{"formula": "hydroxyl-covered monoclinic HfO2(-111) with OH densities of 2.3 nm⁻² (terminal) and 2.3 nm⁻² (bridging)", "case": "C atom (bonded to 3 H and C) of intact adsorbed EtCOOH, coverage 0.76 per nm²", "xc": "PBEsol ΔSCF on r2SCAN+rVV10 geometries", "remark": "not checked against measurements; at best metastable, as a reacted form is lower", "core-level C 1s binding-energy shift (relative to C bonded to 3 H and C in gaseous EtCOOH) [eV]": -0.64}
{"formula": "gaseous AlFBr", "case": "name: bromofluoroaluminium", "xc": "binary-encounter-Bethe (BEB) theory on Hartree-Fock orbitals with an ωB97M-V threshold", "remark": "not checked against measurements", "total electron-impact ionization cross section at 10 eV [Å²]": 0.156, "total electron-impact ionization cross section at 12 eV [Å²]": 0.462, "total electron-impact ionization cross section at 15 eV [Å²]": 1.57, "total electron-impact ionization cross section at 20 eV [Å²]": 3.37, "total electron-impact ionization cross section at 30 eV [Å²]": 5.67, "total electron-impact ionization cross section at 50 eV [Å²]": 7.30}
{"formula": "amorphous InGaZnO4", "case": "Ga atom (bonded to 5 O and 1 H; to 5 O without the defect; 1.90 Å from the defect) at an O vacancy holding one H (charge -1; as H on metal; the missing O was bonded to 1 In, 1 Ga and 1 Zn; nearest metals In at 1.6 Å, Ga at 1.7 Å, Zn at 2.5 Å, Zn at 2.7 Å and Ga at 3.7 Å)", "xc": "LAK on r2SCAN geometries", "remark": "such values missed their lab check; a learned potential made the glass; metals trap two of the electrons, and in HSE06 such forms are almost never as stable as charge +1", "⁷¹Ga quadrupole coupling C_Q (eQV_zz/h) [MHz]": -11.9}
{"formula": "electron-attachment-induced CH3 loss from gas-phase NiPr giving CH3CHN⁻", "case": "parent molecule: isopropylnitrene", "xc": "PBE0-D3(BJ)//ωB97X-D3(BJ)", "remark": "not checked against measurements", "thermodynamic threshold energy at 0 K [eV]": 0.44}
{"formula": "gas-phase reaction cyclo[C(CH(CH3)2)CH2CH2CH(CH3)CH2CH] → cyclo[C(CH(CH3)2)CHCH2CH(CH3)CHCH] + H2", "xc": "ωB97M(2)//PBE0-D3(BJ)", "remark": "not checked against measurements", "reaction enthalpy at 298 K [kJ mol⁻¹]": 119.5}
{"formula": "clean Ge(001)-2×1, strained by −3.0% in its plane", "case": "reaction SiH3CH3(g) → SiH2CH3* + H* (dissociative adsorption) at the two atoms of one dimer (bare Ge and bare Ge), 2.41 nm² cell", "xc": "r2SCAN+rVV10", "zero-point energy correction to the activation energy from the adsorbed state [eV]": -0.04, "ZPE correction to the transition state energy, referenced to the separated reactants [eV]": -0.03, "zero-point vibrational contribution to ΔE_ads in the pre-reaction state [eV]": 0.02, "zero-point energy correction to the reaction energy from the separated reactants to the product [eV]": 0.03}
{"formula": "cubic zinc monoselenide", "sg": "F-43m", "case": "Br solute atom at an Se lattice site, coherent TB on (111),, a rotation twin, charge +1", "xc": "DFT (r2SCAN)", "Bader charge of Br at the site nearest the fault plane [e]": -0.59, "nearest-neighbor distance of Br on the site nearest the fault plane [Å]": 2.697, "Bader charge of Br far from the fault [e]": -0.59, "shortest bond length of Br in the bulk-like region away from the fault [Å]": 2.696}
{"formula": "orthorhombic TiIrSi", "sg": "Pnma", "case": "r2SCAN structure, axes b < a < c", "xc": "r2SCAN+SOC + Boltzmann transport with a constant relaxation time", "remark": "the same calculation in r2SCAN missed its lab check on Hall coefficients for a constant mean free path; a component's sign depends on the scattering that is assumed", "ordinary RH (B ∥ a, B → 0, 295 K) [×10⁻¹⁰ m³/C]": -0.993, "ordinary low-field Hall coefficient RH for B ∥ b at 295 K (negative for electrons) [×10⁻¹⁰ m³/C]": -1.93, "ordinary Hall resistivity per unit field ρH/B at 295 K for weak B along c (negative for electron-like conduction) [×10⁻¹⁰ m³/C]": -1.64, "direction-averaged ordinary low-field Hall coefficient RH at 295 K (negative for electrons) [×10⁻¹⁰ m³/C]": -1.52}
{"formula": "amorphous multicomponent oxide with In, Ga and Zn cations in a mole ratio of 3:1:1", "case": "Ga atom (bonded to 5 O; 3.45 Å from the defect) at interstitial H (charge -1; as H on metal; nearest metals In at 2.0 Å, In at 2.0 Å, In at 2.8 Å, In at 2.9 Å and In at 3.0 Å)", "xc": "DFT (r2SCAN)", "remark": "not checked against measurements; a learned potential made the glass; usually not the lowest form at this charge; includes a lasting rearrangement of the glass; without the cell's charged background, about 0.2 eV higher per unit of positive charge; with the core hole its sign may differ", "Ga 1s binding energy shift in the initial-state approximation, relative to the Ga mean in the pristine film [eV]": -0.37, "defect-induced initial-state shift in the Ga 1s binding energy of the same atom [eV]": -0.11}
{"formula": "hexagonal tantalum(III) nitride", "sg": "P-6m2", "case": "randomly distributed substitutional O on N sites, 5.9 per 100 lattice sites, or 12% of the N sites", "xc": "DFT (PBEsol)", "typical O–O nearest-neighbor distance [Å]": 2.91, "typical shortest O–N distance for each O atom [Å]": 2.88, "typical shortest O–Ta distance for each O atom [Å]": 2.23, "typical N–N nearest-neighbor distance [Å]": 2.88, "typical shortest N–Ta distance for each N atom [Å]": 2.20, "typical Ta–Ta nearest-neighbor distance [Å]": 2.87}
{"formula": "(101) face of alpha-cristobalite SiO2 carrying 4.9 hydroxyls per square nanometre as single silanols", "case": "C atom (in C3H10HfNO2; bonded to 2 H, N and C) of the adsorbed product of the step O-Hf(NEtMe)2(OH)* + H2O → O-Hf(NEtMe)(OH)2* + HNEtMe (earlier: Hf(NEtMe)4 binds at O-H and loses NEtMe as HNEtMe, then H2O replaces the grafted group's NEtMe with OH, releasing HNEtMe), coverage 0.61 per nm²", "xc": "HSE06 ΔSCF on r2SCAN+rVV10 geometries", "remark": "its lab check passed, but had no case like this; the product may have lower forms", "C 1s XPS peak position on a binding-energy scale zeroed at the adsorbate-free surface's vacuum level and calibrated with one measured line [eV]": 291.25}
{"formula": "sublimation of solid VF5 to gaseous VF5", "case": "chain structure, space group Pnma, 8 formula units per primitive cell", "xc": "PBE0-D4//rev-vdW-DF2", "remark": "the same calculation in rev-vdW-DF2 missed its lab check on differences between like compounds", "ΔE_sub (static, no vibrations) [kJ mol⁻¹]": 37.9, "Δ_subH at 298 K (approximated by static Δ_subE − 2RT) [kJ mol⁻¹]": 32.9, "static sublimation energy (D4 dispersion term only) [kJ mol⁻¹]": 32.4}
{"formula": "O-vacancy defect near the interface of an amorphous HfO2 film on amorphous InGa3Zn2O8", "case": "5.8 Å into the amorphous HfO2 from interface 1, total charge 0, reaction: the O vacancy + H2 → 2 H on its cations", "xc": "DFT (r2SCAN)", "remark": "one path at one site in one model; may include a change elsewhere in the stack; only H's modes are counted; not checked against measurements", "vibrational zero-point term in the forward activation barrier for ¹H [eV]": -0.199, "zero-point energy correction to the forward activation energy, with deuterium [eV]": -0.141, "zero-point vibrational energy correction to the reverse activation barrier, ordinary hydrogen (¹H) [eV]": -0.198, "zero-point energy correction to the reverse barrier for deuterium [eV]": -0.140, "ZPE correction to ΔE_rxn with ordinary hydrogen (protium) [eV]": -0.001, "ΔZPE of reaction for D [eV]": -0.001}
{"formula": "amorphous In-Ga-Zn oxide (In:Ga:Zn = 1:3:2)", "case": "O atom (bonded to 1 In and 2 Ga; 2.78 Å from the defect) at interstitial H (charge -1; as H on metal; nearest metals Zn at 1.9 Å, In at 1.9 Å, Ga at 2.6 Å, In at 2.8 Å and Zn at 2.8 Å)", "xc": "DFT (r2SCAN)", "remark": "such values missed their lab check; a learned potential made the glass; usually not the lowest form at this charge; includes a lasting rearrangement of the glass", "¹⁷O NMR quadrupolar coupling parameter C_Q [MHz]": -4.06, "quadrupolar asymmetry parameter ηQ": 0.73}
{"formula": "amorphous Al2O3 with 7.2 F atoms/nm²", "case": "C atom (bonded to 3 H and C; C-C 1.54 Å; one of 2 alike) of intact adsorbed AlEt3, coverage 0.90 per nm²", "xc": "r2SCAN on r2SCAN+rVV10 geometries", "remark": "one small patch, and a learned potential made the glass; the surface is metastable, as it has a lower form; partly dissociated, with a bond stretched by over 18%; a bond of the surface opens", "Bader atomic charge q(C) in the electronic ground state [e]": 0.04, "net Bader charge of the core-ionized carbon atom, core-hole charge included [e]": -1.10, "screening electrons gained by the adsorbate with the core hole (Bader count, which overstates charge transfer)": 0.05, "difference between the highest and lowest initial-state C 1s shifts of like atoms [eV]": 0.32}
{"formula": "antipolar orthorhombic Pbca Hf0.5Zr0.5O2 with an uncompensated oxygen-vacancy concentration of 1.56% of O sites", "case": "clamped to the polar phase's (001) plane at -2% biaxial strain, in its own lowest orientation, one quasi-random Hf16Zr16O63 cell", "xc": "r2SCAN+rVV10", "mean net Bader charge of Hf [e]": 2.73, "mean net Bader charge of Zr [e]": 2.61, "mean net Bader charge of O [e]": -1.36}